We ran DFT-r2SCAN on Cd2P5 [F-43m] and found that its energy of formation is -0.14 eV/atom.
We ran r2SCAN+rVV10 on MgGe$_2$Te$_2$ (10$\bar{1}$1) [P$\bar{3}$m1, #164] and found that its surface energy is 0.54 J/m2.
When FeReO$_5$ (130) [C2/c, #15] is calculated with r2SCAN+U+rVV10, the surface energy is 0.32 J/m2.
When Cu$_{19}$O$_{10}$ [P2/m, #10] is calculated with r2SCAN+U+rVV10, the largest atomic moment is 0.58 μB, the magnetisation is 0.00 T and the lead of parallel spins over the best other order is -6.6 meV per magnetic atom.